Calculated properties

Sc4ZrAg3 (space group P4/mmm), neutral Zr vacancy, 32-atom cell, from the pure elements by r2SCAN+SOC (remark: doubtful: it includes the strain energy of another functional's geometry) → defect formation energy 2.7 eV
In3GaN4 (space group P-4m2, #115), neutral V(In) defect (site 1 of 2), 32-atom cell, from the pure elements by GGA-PBEsol → defect formation energy 6.3 eV
Mo3Se3I (space group R-3, #148), neutral V(I) defect, 28-atom cell, from the pure elements by HSE (remark: doubtful: it includes the strain energy of another functional's geometry) → defect formation energy 2.5 eV
Ag3SeF2 (space group Immm, #71), neutral He(i) defect, 30-atom cell, from the pure elements by HSE (remark: doubtful: it includes the strain energy of another functional's geometry) → defect formation energy 1.4 eV
GaAl6Sb7 (space group R3m), neutral Sb vacancy (site 2 of 7), 42-atom cell, from the pure elements by HSE (remark: doubtful: it includes the strain energy of another functional's geometry) → defect formation energy 4.1 eV
Zr6B2CS3 (space group P-1), neutral H interstitial, 36-atom cell, from the pure elements by SevenNet-l3i5 (machine-learned potential) → defect formation energy 0.1 eV
Ba2Ir3O8 (space group C2/m, #12), neutral Ir(i) defect, 26-atom cell, from the pure elements by DFT-LDA (remark: doubtful: it includes the strain energy of another functional's geometry) → defect formation energy 3.7 eV
Y2RhPt5 (space group Pbam, #55), neutral H(i) defect, 32-atom cell, from the pure elements by N12 (remark: doubtful: it includes the strain energy of another functional's geometry) → defect formation energy -0.2 eV
MgBeZn2O4 (space group I-42m), neutral Be-on-Mg antisite, 40-atom cell, from the pure elements by r²SCAN → defect formation energy 0.6 eV
Sb6S2Se4Te3 (space group P1), neutral Se vacancy (site 1 of 4), 30-atom cell, from the pure elements by PBEsol+D3(BJ) (remark: doubtful: it includes the strain energy of another functional's geometry) → defect formation energy 2.3 eV
ScTiSnN (space group P6_3mc, #186), neutral Ti(Sn) defect, 32-atom cell, from the pure elements by LAK (remark: doubtful: it includes the strain energy of another functional's geometry) → defect formation energy 0.5 eV
Na2TlAs (space group P2_1/m, #11), neutral Na(i) defect, 32-atom cell, from the pure elements by r²SCAN (remark: doubtful: the cells may differ in a second way, such as a distortion that only some of them made, so their differences needn't come from the stated change) → defect formation energy 0.6 eV
WMo5N6 (space group R32), neutral W vacancy, 48-atom cell, from the pure elements by MACE-MPA-0 (machine-learned potential) → defect formation energy 0.3 eV
Mo9NiSi6 (space group C2, #5), neutral Si(Mo) defect (15-fold site), 32-atom cell, from the pure elements by MACE-MPA-0 (machine-learned potential) → defect formation energy 1.2 eV
SrScSb (space group P4/nmm, #129), neutral Sc(Sb) defect, 24-atom cell, from the pure elements by HSE (remark: doubtful: it includes the strain energy of another functional's geometry) → defect formation energy 4.7 eV
NbIr8 (space group I4/mmm, #139), neutral Nb(Ir) defect (next to 11 Ir and 1 Nb), 27-atom cell, Nb-rich by DFT-LDA (remark: doubtful: it includes the strain energy of another functional's geometry) → defect formation energy -1.7 eV
In5GaAl2As8 (space group Pm, #6), neutral In(i) defect, 32-atom cell, from the pure elements by MACE-MPA-0 (machine-learned potential) → defect formation energy 1.7 eV
Hg3Zn2Se5 (space group Cm, #8), neutral V(Hg) defect (site 1 of 3), 30-atom cell, from the pure elements by GGA-PBEsol (remark: doubtful) → defect formation energy 1.8 eV
Pt2Pd4GeSi2 (space group P1), neutral Pd-on-Pt antisite (3-fold site), 27-atom cell, from the pure elements by HSE (remark: doubtful: it includes the strain energy of another functional's geometry) → defect formation energy -0.2 eV
Heusler ErPd2In, neutral V(Pd) defect, 32-atom cell, from the pure elements by GGA-PBEsol (remark: doubtful: the run may have ended in a false, metastable or unconverged electronic or spin state) → defect formation energy 1.4 eV
ScIn2Al2N5 (space group Cm, #8), neutral V(In) defect (site 1 of 2), 30-atom cell, from the pure elements by optB88-vdW (remark: doubtful: it includes the strain energy of another functional's geometry) → defect formation energy 3.2 eV
Sc3PdCu8 (space group P3m1, #156), neutral Pd(Sc) defect (next to 12 Cu and 4 Sc), 36-atom cell, from the pure elements by WC (remark: doubtful: it includes the strain energy of another functional's geometry) → defect formation energy -0.3 eV
MgWPd6 (space group P4/mmm, #123), neutral Mg(Pd) defect (next to 2 Mg, 8 Pd and 2 W), 32-atom cell, from the pure elements by PET-OMat-S (machine-learned potential) → defect formation energy 0.1 eV
Ga5Al3As4Sb4 (space group Cm, #8), neutral V(As) defect (site 2 of 4), 32-atom cell, from the pure elements by DFT-LDA (remark: doubtful: it includes the strain energy of another functional's geometry) → defect formation energy 3.2 eV